DFT results

HSE06 hybrid DFT run on Co5 Ir1 (Cm, no. 8), (010) face, slab thickness = 3.8 Å (remark: doubtful: it includes the strain energy of another functional's geometry) finished: specific surface energy = 1.89 J/m2
LAK run on Al4 As1 In1 P4 (R3m, no. 160), (11-20) face, slab thickness = 5.9 Å (remark: doubtful: it includes the strain energy of another functional's geometry) finished: specific surface energy = 0.97 J/m2
PET-OMat-S+D3(BJ) (machine-learned potential) run on Cd1 Rb1 Se2 Tl1 (C2/m, no. 12), (010) face, slab thickness = 6.6 Å finished: specific surface energy = 0.39 J/m2
r2SCAN meta-GGA run on Al1 In1 Sc1 Y1 (F-43m, no. 216), (110) face, slab thickness = 12.5 Å finished: specific surface energy = 1.06 J/m2